Within DFT (PBEsol), WCo2Ni (P4/mmm) is found to have a lowest zone-centre optic mode frequency (negative when imaginary) of 137.2 cm-1.
VHfBr₆ (P-31m, No. 162) was studied in HSE06+D3(BJ), where its C44 equals 4.17 GPa, its largest on-site spin moment equals 2.596 μ_B and its Poisson's ratio (Voigt–Reuss–Hill average) equals 0.262.
Within DFT (r2SCAN), NiCo₂Si₃P₆ (C2, No. 5) (+1.2% biaxial strain in the (010) plane) (remark: without LO-TO splitting) is found to have a highest-frequency Γ mode without LO–TO splitting of 520 cm-1.
Al₄V₂Sc (I4/mmm, No. 139) was studied in DFT (PBEsol), where its ρ(300 K) equals 23 μΩ cm.
Within hybrid DFT (HSE06), Y2AlSi2 (Immm) (+1% biaxial strain in the (001) plane) is found to have a computed band gap of 0.0 eV.
Zn₄SeTe₃ (P3m1, No. 156) was studied in DFT (r2SCAN), where its computed band gap equals 1.1 eV.
PdBaPO₆ (P312, No. 149) was studied in SevenNet-0 (machine-learned potential), where its C44 equals 36.60 GPa, its Poisson's ratio (Voigt–Reuss–Hill average) equals 0.334, its longitudinal wave velocity of the polycrystalline aggregate equals 5.407 km/s, its speed of sound (shear waves, polycrystal) equals 2.699 km/s and its θD from elastic constants equals 374.2 K.
ThLiNSe (R-3m, No. 166) (+4.5% shear strain between [11-20] and [1-100]) was studied in DFT (PBEsol), where its energy difference ΔE with respect to the unstrained lattice equals 5.061 meV/atom and its tangential stress equals 1.937 GPa.
Within PET-OMat-S (machine-learned potential), Zn₂HgMgSe₄ (P3m1, No. 156) is found to have a heat of formation of -0.7 eV/atom.
Within DFT (PBEsol), ZrAg₂TeO₆ (R3, No. 146) (remark: doubtful) is found to have a static dielectric constant κ of 14.
Cs3InP2 (Ibam) was studied in DFT (r2SCAN), where its CBM effective mass equals 0.24 m₀.
Ruddlesden-Popper SnBa₂O₄ (+1% uniaxial strain along [001]) was studied in hybrid DFT (HSE06), where its average strain perpendicular to the loading direction equals -0.281 %.
La3Te2S (P-3m1) (at 6 GPa) was studied in DFT (r2SCAN), where its relative volume variation equals -7.544 %.
Within hybrid DFT (HSE06), GaSrN (P4/nmm, No. 129) is found to have a lowest zone-centre optic mode frequency (negative when imaginary) of 59.85 cm-1.
Within DFT (PBEsol), WNbSbP (Imm2, No. 44) (remark: without LO-TO splitting) is found to have a highest-frequency Γ mode without LO–TO splitting of 382 cm-1.
Within LDA+SOC, RuMo₅ (P4/mmm, No. 123) is found to have a near-Fermi-level density of states (DOS, window half-width ≈ 0.2 eV) of 1.065 states/eV per atom.
Mo₄HfSc (F-43m, No. 216) was studied in SCAN, where its computed band gap equals 0.0 eV.
Within DFT (r2SCAN), Cu₂PdCoN (P4/mmm, No. 123) (-3% biaxial strain in the (001) plane) is found to have a spin polarisation near the Fermi level of -64.16 %, a largest on-site spin moment of 1.722 μ_B and a mean in-plane normal stress in the tension-positive convention of -8.950 GPa.
Within DFT (PBEsol), NiCdC₂O₆ (R-3, No. 148) (-1% biaxial strain in the (0001) plane) is found to have a largest on-site spin moment of 1.590 μ_B, an energy difference ΔE with respect to the unstrained lattice of 1.477 meV/atom and a mean in-plane normal stress in the tension-positive convention of -2.367 GPa.
Ag₆P₂O₆SeS (R3, No. 146) was studied in hybrid DFT (HSE06), where its computed band gap equals 1.9 eV.
Pt₆Fe₂MnMg₃ (Cmmm, No. 65) was studied in PBEsol+DMFT (remark: not the ground state), where its computed band gap equals 0.0 eV.
MgZnO2 (Pmmn) (+0.75% biaxial strain in the (100) plane) was studied in HSE06+BSE, where its n(589 nm) with excitonic effects equals 1.978.
HgCd₃S₂Te₂ (P3m1, No. 156) (+1% uniaxial strain along [0001]) was studied in N12, where its lowest zone-centre optic mode frequency (negative when imaginary) equals 20.56 cm-1.
Within PET-OMat-S (machine-learned potential), AlIn₅P₃As₃ (P3m1, No. 156) is found to have a heat of formation of -0.3 eV/atom.
Within PET-OMat-S (machine-learned potential), SnRh₆W (P4/mmm, No. 123) is found to have an incompressibility of 220 GPa.
Si₇C (Amm2, No. 38) (on the lattice of Ge7C) was studied in PET-OMat-S (machine-learned potential), where its lowest zone-centre optic mode frequency (negative when imaginary) equals 114.0 cm-1.
Within PET-MAD-S 1.6 (machine-learned potential), MgTiRuIr (F-43m) (-2% biaxial strain in the (111) plane) is found to have a lowest zone-centre optic mode frequency (negative when imaginary) of 175.4 cm-1.
SiO₂ (Ama2, No. 40) was studied in DFT (PBEsol), where its highest zone-center phonon frequency of the computed cell equals 1184 cm-1.
PbFeMn₂ (P4/mmm, No. 123) was studied in hybrid DFT (HSE06) (remark: doubtful), where its incompressibility equals 70 GPa.
Within hybrid DFT (HSE06), AlCd₂ (P-62m, No. 189) (remark: without LO-TO splitting) is found to have a highest-frequency Γ mode without LO–TO splitting of 210 cm-1.
Within DFT (PBEsol), Hf2VNbN4 (P3m1) (remark: without LO-TO splitting) is found to have a highest-frequency Γ mode without LO–TO splitting of 666 cm-1.
Within DFT (PBEsol), zinc-blende CdS (F-43m) (+0.5% uniaxial strain along [001]) is found to have an energy difference ΔE with respect to the unstrained lattice of 0.043 meV/atom and a uniaxial normal stress (compression negative) of 0.119 GPa.